Simulation summary

| compound | system | theory | remark | smallest bonded Ir–Ir distance [Å] | maximum Ir–Ir bond length [Å] | iridium–carbon bond distance to the adsorbate [Å] |
|---|---|---|---|---|---|---|
| pristine Ir(111) | surface Ir atom (bonded to 9 Ir, and to C of the adsorbate; 0.1 Å above the adsorbate-free surface's top heavy atom; one of 2 alike) beside the adsorbed product of the step Ru(EtCp)2 → C14H17Ru* + H* (Ru(EtCp)2 dissociates at a C-H bond of an ethyl's CH3), 0.98 nm⁻² coverage | r2SCAN+rVV10 | the product may have lower forms | 2.70 | 2.77 | 2.12 |